Calculated properties

| Compound | Space group | Case | Functional | Remark | Result |
|---|---|---|---|---|---|
| non-crystalline Ga-Zn oxide of metal composition Ga:Zn = 1:1 | - | O atom (bonded to 2 Ga and 1 Zn; 2.92 Å from the defect) at an O vacancy (charge +2; the missing O was bonded to 2 Ga and 1 Zn; nearest metals Ga at 2.0 Å, Ga at 2.4 Å, Zn at 2.7 Å, Ga at 3.5 Å and Ga at 3.7 Å) | HSE06 on r2SCAN geometries | such values missed their lab check; a learned potential made the glass | ¹⁷O QCC (C_Q) 5.00 MHz |
| non-crystalline In-Zn oxide of metal composition In:Zn = 1:3 | - | O atom (bonded to 1 In and 3 Zn; 3.77 Å from the defect) at interstitial H (charge -1; as a hydroxyl; nearest metals In at 2.4 Å, In at 2.5 Å, Zn at 2.6 Å, Zn at 2.8 Å and In at 3.0 Å) | HSE06 on r2SCAN geometries | such values missed their lab check; a learned potential made the glass; it may ionize in a larger cell; metals trap two of the electrons, and in HSE06 such forms are almost never as stable as charge +1 | ¹⁷O QCC (C_Q) -3.81 MHz |
| gas-phase dissociative electron attachment e⁻ + Mg(EtCp)(OH) → Mg(EtCp) + OH⁻ | - | - | PBE0-D3(BJ)//ωB97X-D3(BJ) | not checked against measurements | 0 K thermochemical limit for the reaction 2.86 eV |
| Ru segregated at the fcc Ir Σ5 (310)[001] symmetric tilt GB | - | substitutional at Ir site, 4.28 solute atoms/nm² | r2SCAN | - | shortest Ru-Ir contact 2.63 Å; q_Bader(Ru solute) 0.42 e; solute-induced expansion normal to the boundary (relative to the clean boundary) -0.02 Å |
| decomposition of MoOCl4* to MoOCl3* + Cl* over silicon-terminated tetragonal MoSi2(112) with preadsorbed iodine (5.6 atoms/nm²) | - | surface cell area 1.24 nm² | r2SCAN+rVV10//rev-vdW-DF2 | the same calculation in rev-vdW-DF2 missed its lab check on clean surfaces' barriers; the surface itself rearranges; the layer rearranges into a higher form than its reference, and a lower one may exist; the search may have missed a lower arrangement of the layer; any barrier to entering the layer is left out | saddle-point energy with respect to the gaseous reactant -1.78 eV |
| HfSiO4 | I41/amd | Si on Hf's site next to Si on Hf's site, charge +2, C1 symmetry, local vibrational mode: the 3rd highest of 4 found about its light atoms, in a phonon gap | HSE06 at r2SCAN's lattice | its lab check passed, but had no case like this; further local modes may be missing | ω_harm 746 1/cm |
| bare a-HfO2 | - | etch step Br2(g) → Br (on 1 Hf and 1 O) + Br (on 1 Hf) (Br2 breaking its Br-Br bond), 1.19 nm² surface cell | HSE06-D3(BJ)//r2SCAN+rVV10 | not checked against measurements; one patch of a glass that a learned potential made | reaction energy from the separated reactants to the product -1.24 eV; reaction energy ΔE for the same dissociation step (most stable product found relative to the isolated reactants, possibly bonded differently than in the equation) -1.72 eV |
| amorphous oxide with a metal composition of In:Ga:Zn = 3:2:1 | - | O atom (bonded to 1 In and 2 Ga; 2.38 Å from the defect) at interstitial H (charge -1; as a hydroxyl; nearest metals In at 2.6 Å, Ga at 2.6 Å, In at 2.6 Å, In at 2.6 Å and Ga at 2.9 Å) | r2SCAN | such values missed their lab check; a learned potential made the glass; it may ionize in a larger cell; metals trap two of the electrons, and in HSE06 such forms are almost never as stable as charge +1 | ¹⁷O QCC (C_Q) 4.00 MHz; η_Q 0.51 |
| Cu(P(CH3)3)(acac) adsorbed on Al-terminated θ-CuAl2(001) precovered with 10.9 Al per nm² | - | 1.83 nm² cell, acac: acetylacetonate | RPBE//rev-vdW-DF2 | the same calculation in rev-vdW-DF2 missed its lab check on clean surfaces; the surface itself rearranges; an adsorbed state may be short-lived; it may split as it lands; a bond is so stretched that an adsorbate may be little more than its pieces; the clean surface was searched harder than the layer; it binds differently on the clean surface | adsorption energy relative to that on the clean surface (positive = destabilized) 0.68 eV |
| clean Ru(0001) | - | band of the skeletal bend at C bonded to two C and three Ru (mixed with the Ru-C stretch of CH bonded to two C and Ru; bend of CH bonded to two C and Ru; one mode per cell) at the reacting site after the step C5H5* → C5H4* + H* (earlier: Cp is adsorbed alone), cell area 1.0 nm² | PBEsol | not checked against measurements; the product may have lower forms | infrared band strength per cell for out-of-plane polarisation 3.3 km/mol |
| one Cl atom replacing one O atom in amorphous Ga-Zn oxide (Ga:Zn atomic ratio 2:1) | - | charge +1, as a chloride ion, with Cl bonded to Zn at 2.29 Å, Ga at 2.34 Å | r2SCAN | a learned potential made the glass | highest harmonic frequency from a partial Hessian of the defect atoms only 308 1/cm; net charge on that Cl (Bader partitioning) -0.65 e |
| the reaction iPr-amd* → CH3CH(CH3)NCCH3* + CH3CH(CH3)N* on Al-terminated NiAl(100) | - | iPr-amd: N,N'-diisopropylacetamidinate | harmonic transition-state theory on optB88-vdW//rev-vdW-DF2 | the same calculation in rev-vdW-DF2 missed its lab check on barriers | 200 °C forward rate constant, log10(k/s⁻¹) 11.8; 300 °C forward rate constant, log10(k/s⁻¹) 11.9; 400 °C forward rate constant, log10(k/s⁻¹) 11.9; lg(k_rev/s⁻¹) at 300 °C, site-normalised, unit coverages 4.4 |
| amorphous oxide with a metal composition of In:Ga:Zn = 2:3:1 | - | O atom (neighbours Zn at 1.96 Å (which has 4 O), In at 2.11 Å (5 O), In at 2.23 Å (6 O), In at 2.46 Å (5 O); 2.14 Å from the defect) at an O vacancy (charge +2; the missing O was bonded to 2 In and 1 Ga; nearest metals In at 1.7 Å, Ga at 2.1 Å, In at 2.5 Å, Ga at 2.8 Å and Zn at 3.0 Å) | r2SCAN with half a core hole | such values missed their lab check; a learned potential made the glass; includes a lasting rearrangement of the glass | chemical shift of the O K absorption edge onset vs. the same atom with the defect absent -0.10 eV; O K-edge NEXAFS centroid shift referenced to the same atom without the defect -0.53 eV |
| clean (2 × 1) Si(001) surface | - | band of the Si-Si stretch of SiH bonded to two Cl and Si (mixed with the symmetric Si-Cl stretch of Cl bonded to Si; motion of the slab's own bonds; one mode per cell) at the reacting site after the step SiH2Cl2(g) → SiHCl2* + H* (at the two atoms of one dimer (bare Si and bare Si)), cell area 2.4 nm² | rev-vdW-DF2 | not checked against measurements; the product may have lower forms | infrared band strength per cell for out-of-plane polarisation 7.2 km/mol |
| non-crystalline In-Zn oxide of metal composition In:Zn = 5:1 | - | O atom (bonded to 4 In; 3.58 Å from the defect) at interstitial H (charge -1; as a hydroxyl; nearest metals In at 2.6 Å, In at 3.0 Å, In at 3.0 Å, In at 3.3 Å and In at 3.3 Å) | r2SCAN | not checked against measurements; a learned potential made the glass; the structure isn't a minimum in HSE06; it may ionize in a larger cell; metals trap two of the electrons, and in HSE06 such forms are almost never as stable as charge +1; includes a lasting rearrangement of the glass; without the cell's charged background, about 0.2 eV higher per unit of positive charge; with the core hole its sign may differ | O 1s BE shift (initial state only) vs. mean O BE of the defect-free film 0.21 eV; initial-state ΔBE(O 1s) vs. the same atom without the defect 0.19 eV |
| non-crystalline Ga-Zn oxide of metal composition Ga:Zn = 5:1 | - | O atom (bonded to 2 Ga and 1 Zn; to 3 Ga and 1 Zn without the defect; 3.11 Å from the defect) at an O vacancy holding one H (charge +1; as H on metal; the missing O was bonded to 3 Ga; nearest metals Ga at 1.8 Å, Ga at 2.3 Å, Ga at 3.1 Å, Zn at 3.1 Å and Ga at 3.5 Å) | LAK on r2SCAN geometries | such values missed their lab check; a learned potential made the glass | ¹⁷O QCC (C_Q) 5.74 MHz |
| AlN | - | Zr_Al–V_N, charge 0, spin 1, about Cs symmetry, nucleus: Zr with 4 N at 2.10 to 2.86 Å, part of the defect and with the most spin | HSE06 | hardly checked against measurements for such a metal; much of the isotropic part may be the PAW potential's error; the isotropic part is numerically unsure by about 3 MHz; the orbital term is left out, and may be large; the isotropic part lacks core polarization | zirconium-91 principal hyperfine coupling (smallest in magnitude) -6.43 MHz; A(⁹¹Zr) principal value (middle in magnitude) 10.8 MHz; zirconium-91 principal hyperfine coupling (largest in magnitude) 17.6 MHz |
| rock salt AlN with Be on 16.7% of the cation sites and Ti on 16.7% of the cation sites | - | stress-free, one quasi-random Al32Be8Ti8N48 cell | LDA | not checked against measurements | lattice parameter a 4.025 Å |
| Ta2AlC | P6_3/mmc | vacancy-mediated Hf diffusion, starting from Hf_Al + V_Al, lowest-energy pair with Hf moved to the Ta site | r2SCAN | this method missed its lab check; diffusion in real samples may be far faster | activation energy of diffusion with equilibrium vacancies, referenced to bulk Al 4.21 eV |
| ZnTe | - | Fe_i | r2SCAN+rVV10 | - | QTAIM charge of the Fe atom with the defect in the +2 charge state 0.82 e; QTAIM charge of the Fe atom with the defect in the +1 charge state 0.56 e |
| H-saturated Ge(100)-2×1 (two H per dimer, one on each Ge) | - | band of the skeletal bend at N bonded to two C and Ge (mixed with the motion of the slab's own bonds; skeletal bend at Ge bonded to three Ge and N; the lower in wavenumber of 2 such; one mode per cell) at the reacting site after the step Ge-H* + Hf(NEtMe)4 → Ge-NEtMe* + HfH(NEtMe)3, cell area 1.3 nm² | r2SCAN+rVV10 | not checked against measurements; the product may have lower forms | infrared band strength per cell for out-of-plane polarisation 0.0 km/mol |
| SiF4 on hydroxylated β-Ga2O3(010) (5.8 terminal and 5.8 bridging OH per nm²) | - | molecular adsorption, coverage 0.73 nm⁻² | r2SCAN+rVV10 | a bond of the surface opens | surface distortion energy 2.72 eV; E_def(adsorbate) 4.71 eV; interaction energy between the distorted adsorbate and distorted surface -9.60 eV; change in nonlocal dispersion energy on adsorption -0.43 eV; ΔZPE of adsorption 0.03 eV; maximum harmonic frequency of the adsorbate 785 1/cm |
| Zr–CH3C(CH2)CH3 bond cleavage in Zr(CH3C(CH2)CH3)F3* to ZrF3* + CH3C(CH2)CH3* on the Al-terminated (110) surface of D023-ZrAl3 | - | - | optB88-vdW//rev-vdW-DF2 | this method puts whole depositions too far uphill | Δ_rE for separately adsorbed species 0.53 eV |
| bare Al(111) | - | ordered monolayer of the alcohol C4H10O (R-OH → RO* + ½ H2, R = butyl), 4.84 molecules per nm², 1 per cell | optB88-vdW on rev-vdW-DF2 geometries | this kind of calculation missed its lab check; such changes were mostly too negative; noisy by about 0.05 eV; a thicker slab binds a little more weakly | work function change upon coating -1.62 eV |